{"formula": "HfF4 adsorbed on silicon (100)-(2×1) with one OH and one H on every dimer, the OH groups lined up on the same side of the row", "case": "coverage 0.85 per nm², intact", "xc": "r²SCAN+rVV10", "deformation energy of the surface [eV]": 0.30, "deformation energy of the adsorbate [eV]": 0.61, "interaction energy of the deformed adsorbate and surface [eV]": -2.47, "nonlocal dispersion term of the adsorption energy [eV]": -0.29, "zero-point energy change on adsorption [eV]": 0.02, "highest harmonic wavenumber of the adsorbate [cm-1]": 661}
{"formula": "trisilylamine adsorbed on α-quartz SiO2(0001) with 9.7 geminal silanols per nm²", "case": "coverage 0.70 per nm², intact", "xc": "r²SCAN+rVV10", "deformation energy of the surface [eV]": 0.01, "deformation energy of the adsorbate [eV]": 0.03, "interaction energy of the deformed adsorbate and surface [eV]": -0.53, "nonlocal dispersion term of the adsorption energy [eV]": -0.31}
{"formula": "CH3 adsorbed at the hydroxylated (001) surface of anatase TiO2, with a terminal OH density of 4.7 nm⁻²", "case": "coverage 0.78 per nm², intact", "xc": "r²SCAN+rVV10", "remark": "a self-trapped state could be lower; the gap nearly closes, so it's sensitive to the cell and method; the real surface's reconstruction is left out", "deformation energy of the surface [eV]": 1.26, "deformation energy of the adsorbate [eV]": 0.29, "interaction energy of the deformed adsorbate and surface [eV]": -2.83, "nonlocal dispersion term of the adsorption energy [eV]": -0.14, "zero-point energy change on adsorption [eV]": 0.25, "highest harmonic wavenumber of the adsorbate [cm-1]": 3140}
{"formula": "HfCl4 adsorbed on amorphous Si3N4 with 4.3 NH2 and 4.3 NH per nm²", "case": "coverage 0.86 per nm², intact", "xc": "r²SCAN+rVV10", "remark": "one small patch, and a learned potential made the glass; the surface is metastable, as it has a lower form", "deformation energy of the surface [eV]": 0.84, "deformation energy of the adsorbate [eV]": 2.30, "interaction energy of the deformed adsorbate and surface [eV]": -5.21, "nonlocal dispersion term of the adsorption energy [eV]": -0.55, "zero-point energy change on adsorption [eV]": 0.02, "highest harmonic wavenumber of the adsorbate [cm-1]": 360}
{"formula": "GaMe3 adsorbed on fluorinated bixbyite Y2O3(111), with 3.1 bridging F per nm²", "case": "coverage 0.52 per nm², intact", "xc": "r²SCAN+rVV10", "deformation energy of the surface [eV]": 0.21, "deformation energy of the adsorbate [eV]": 0.47, "interaction energy of the deformed adsorbate and surface [eV]": -2.55, "nonlocal dispersion term of the adsorption energy [eV]": -0.42}
{"formula": "AlH3(NMe3) adsorbed on bare Ru(0001)", "case": "coverage 0.99 per nm², intact", "xc": "r²SCAN+rVV10", "deformation energy of the surface [eV]": 0.31, "deformation energy of the adsorbate [eV]": 1.12, "interaction energy of the deformed adsorbate and surface [eV]": -6.13, "nonlocal dispersion term of the adsorption energy [eV]": -0.56}
{"formula": "CoCp2 adsorbed on bare Pt(111)", "case": "coverage 0.94 per nm², intact", "xc": "r²SCAN+rVV10", "remark": "the program warned about an electronic state; at best metastable, as a reacted form is lower in r2SCAN+rVV10", "deformation energy of the surface [eV]": 0.04, "deformation energy of the adsorbate [eV]": 0.26, "interaction energy of the deformed adsorbate and surface [eV]": -2.43, "nonlocal dispersion term of the adsorption energy [eV]": -0.66}
{"formula": "N2 adsorbed on fluorinated α-Al2O3(0001), with 15.3 bridging F per nm²", "case": "coverage 0.73 per nm², intact", "xc": "r²SCAN+rVV10", "deformation energy of the surface [eV]": 0.00, "deformation energy of the adsorbate [eV]": 0.00, "interaction energy of the deformed adsorbate and surface [eV]": -0.10, "nonlocal dispersion term of the adsorption energy [eV]": -0.08, "zero-point energy change on adsorption [eV]": 0.01, "highest harmonic wavenumber of the adsorbate [cm-1]": 2429}
{"formula": "C2H6 adsorbed on a freestanding MoS2 monolayer with one S vacancy per 16 top-layer S sites", "case": "coverage 0.72 per nm², intact", "xc": "r²SCAN+rVV10", "deformation energy of the surface [eV]": 0.00, "deformation energy of the adsorbate [eV]": 0.00, "interaction energy of the deformed adsorbate and surface [eV]": -0.24, "nonlocal dispersion term of the adsorption energy [eV]": -0.17}
{"formula": "Si2Cl6/H:4H-SiC(0001), with each top-layer Si bonded to a single H", "case": "coverage 1.02 per nm², intact", "xc": "r²SCAN+rVV10", "deformation energy of the surface [eV]": 0.00, "deformation energy of the adsorbate [eV]": 0.07, "interaction energy of the deformed adsorbate and surface [eV]": -0.40, "nonlocal dispersion term of the adsorption energy [eV]": -0.36}
{"formula": "HF adsorbed on amorphous Ta2O5 with 4.7 OH per nm²", "case": "coverage 0.79 per nm², intact", "xc": "r²SCAN+rVV10", "remark": "one small patch, and a learned potential made the glass; the surface is metastable, as it has a lower form", "deformation energy of the surface [eV]": 0.27, "deformation energy of the adsorbate [eV]": 0.18, "interaction energy of the deformed adsorbate and surface [eV]": -1.36, "nonlocal dispersion term of the adsorption energy [eV]": -0.07, "zero-point energy change on adsorption [eV]": 0.06, "highest harmonic wavenumber of the adsorbate [cm-1]": 2431}
{"formula": "pyrrole adsorbed on hydroxylated monoclinic ZrO2(-111), with 4.5 bridging OH per nm²", "case": "coverage 0.75 per nm², intact", "xc": "r²SCAN+rVV10", "deformation energy of the surface [eV]": 0.12, "deformation energy of the adsorbate [eV]": 0.04, "interaction energy of the deformed adsorbate and surface [eV]": -1.16, "nonlocal dispersion term of the adsorption energy [eV]": -0.36}
{"formula": "AlEt3 adsorbed on TiN(111), with a full layer of O in the places of the next N", "case": "coverage 1.08 per nm², intact", "xc": "r²SCAN+rVV10", "remark": "an idealized termination; a bond of the surface opens", "deformation energy of the surface [eV]": 1.70, "deformation energy of the adsorbate [eV]": 1.58, "interaction energy of the deformed adsorbate and surface [eV]": -4.49, "nonlocal dispersion term of the adsorption energy [eV]": -0.56}
{"formula": "Me2S adsorbed on bare Cu(111)", "case": "coverage 1.14 per nm², intact", "xc": "r²SCAN+rVV10", "deformation energy of the surface [eV]": 0.06, "deformation energy of the adsorbate [eV]": 0.01, "interaction energy of the deformed adsorbate and surface [eV]": -1.15, "nonlocal dispersion term of the adsorption energy [eV]": -0.36}
{"formula": "BMe3 adsorbed on bare NiAl(110)", "case": "coverage 1.08 per nm², intact", "xc": "r²SCAN+rVV10", "deformation energy of the surface [eV]": 0.00, "deformation energy of the adsorbate [eV]": 0.00, "interaction energy of the deformed adsorbate and surface [eV]": -0.36, "nonlocal dispersion term of the adsorption energy [eV]": -0.26}
{"formula": "AlCl3 adsorbed on bare monoclinic HfO2(-111)", "case": "coverage 0.76 per nm², intact", "xc": "r²SCAN+rVV10", "deformation energy of the surface [eV]": 0.83, "deformation energy of the adsorbate [eV]": 0.93, "interaction energy of the deformed adsorbate and surface [eV]": -5.36, "nonlocal dispersion term of the adsorption energy [eV]": -0.42, "zero-point energy change on adsorption [eV]": 0.04, "highest harmonic wavenumber of the adsorbate [cm-1]": 815}
{"formula": "CF4 on clean Ta(110)", "case": "coverage 0.81 per nm², intact", "xc": "r²SCAN+rVV10", "remark": "the program warned about an electronic state", "deformation energy of the surface [eV]": 0.00, "deformation energy of the adsorbate [eV]": 0.00, "interaction energy of the deformed adsorbate and surface [eV]": -0.18, "nonlocal dispersion term of the adsorption energy [eV]": -0.15, "zero-point energy change on adsorption [eV]": 0.01, "highest harmonic wavenumber of the adsorbate [cm-1]": 1242}
{"formula": "octafluorocyclobutane adsorbed on bare RuAl(110)", "case": "coverage 1.00 per nm², intact", "xc": "r²SCAN+rVV10", "deformation energy of the surface [eV]": 0.00, "deformation energy of the adsorbate [eV]": 0.00, "interaction energy of the deformed adsorbate and surface [eV]": -0.41, "nonlocal dispersion term of the adsorption energy [eV]": -0.31}
{"formula": "Si(nPr)(OMe)3 adsorbed on bare α-MoO3(010)", "case": "coverage 0.77 per nm², intact", "xc": "r²SCAN+rVV10", "remark": "at best metastable, as a reacted form is lower in r2SCAN+rVV10", "deformation energy of the surface [eV]": 0.03, "deformation energy of the adsorbate [eV]": 0.05, "interaction energy of the deformed adsorbate and surface [eV]": -0.61, "nonlocal dispersion term of the adsorption energy [eV]": -0.42}
{"formula": "HfCl4 adsorbed on zinc-blende ZnS(110), with one H2S for each top Zn, a third of them split into SH and H", "case": "coverage 0.82 per nm², intact", "xc": "r²SCAN+rVV10", "remark": "at best metastable, as a reacted form is lower in r2SCAN+rVV10", "deformation energy of the surface [eV]": 0.16, "deformation energy of the adsorbate [eV]": 0.45, "interaction energy of the deformed adsorbate and surface [eV]": -1.56, "nonlocal dispersion term of the adsorption energy [eV]": -0.37, "zero-point energy change on adsorption [eV]": 0.01, "highest harmonic wavenumber of the adsorbate [cm-1]": 376}
{"formula": "RuCpEt(CO)2 adsorbed on bare Cu2O(111)", "case": "coverage 0.81 per nm², intact", "xc": "r²SCAN+rVV10", "remark": "the surface is metastable, as it has a lower form", "deformation energy of the surface [eV]": 0.59, "deformation energy of the adsorbate [eV]": 0.52, "interaction energy of the deformed adsorbate and surface [eV]": -2.56, "nonlocal dispersion term of the adsorption energy [eV]": -0.66}
{"formula": "RuO4/C54-TiSi2(001) adsorption system with a bare substrate", "case": "coverage 0.64 per nm², intact", "xc": "r²SCAN+rVV10", "remark": "partly dissociated, with a bond stretched by over 18%; the thin slab distorts; the surface is metastable, as it has a lower form; at best metastable, as a reacted form is lower in r2SCAN+rVV10; a bond of the surface opens", "deformation energy of the surface [eV]": 1.83, "deformation energy of the adsorbate [eV]": 10.76, "interaction energy of the deformed adsorbate and surface [eV]": -23.09, "nonlocal dispersion term of the adsorption energy [eV]": -0.44, "zero-point energy change on adsorption [eV]": 0.01, "highest harmonic wavenumber of the adsorbate [cm-1]": 802}
{"formula": "F* on clean RuO2(110)", "case": "coverage 0.85 per nm²", "xc": "r²SCAN+rVV10", "remark": "the slab's magnetism is unchecked; the slab's magnetism is probably much exaggerated", "deformation energy of the surface [eV]": 0.19, "interaction energy of the deformed adsorbate and surface [eV]": -4.23, "nonlocal dispersion term of the adsorption energy [eV]": -0.10, "zero-point energy change on adsorption [eV]": 0.06, "highest harmonic wavenumber of the adsorbate [cm-1]": 616}
{"formula": "MeSH adsorbed on Si0.5Ge0.5(100)-(2×1), with one H on each dimer atom", "case": "coverage 0.82 per nm², intact", "xc": "r²SCAN+rVV10", "remark": "one random arrangement of the alloy", "deformation energy of the surface [eV]": 0.00, "deformation energy of the adsorbate [eV]": 0.00, "interaction energy of the deformed adsorbate and surface [eV]": -0.23, "nonlocal dispersion term of the adsorption energy [eV]": -0.17, "zero-point energy change on adsorption [eV]": 0.02, "highest harmonic wavenumber of the adsorbate [cm-1]": 3130}